Computed values

| crystal | symmetry | functional | volume-normalised absorption cross-section of a small spherical particle in water over 400–700 nm [μm²/μm³] | volume-normalised absorption cross-section of a small spherical particle in water over 700–1350 nm [μm²/μm³] |
|---|---|---|---|---|
| Dy2InNi2 | Cmmm, #65 | r2SCAN | 19 | 5.8 |